First-principles data

When O vacancy in Zn4P6ON12 in I-43m is calculated with r2SCAN with HSE06 band edges (remark: further charges may be stable), the luminescence band width at 300 K for capture of an electron by the defect with charge +2 is 0.70 eV. When a Ti-site vacancy (VTi) in Ti2PtBa4O10 in Cmce is calculated with r2SCAN with HSE06 band edges (remark: further charges may be stable), the luminescence band width at 300 K for capture of an electron by the defect with charge -3 is 0.54 eV.